DFT results

Crystal & System & Theory & Remark & Mean ICOHP of the intact back bonds to C before the modification (surface C bonded to 1 Cl of the added atoms) [eV] & Mean ICOHP of the intact back bonds to C after the modification (surface C bonded to 1 Cl of the added atoms) [eV] \\
\hline
diamond(100)-(2×1), with one H on each dimer atom, after replacing 4.0 H per nm² by Cl & 1.01 nm² slab cell & r2SCAN+rVV10 & from a provisional projection & -10.07 & -10.20 \\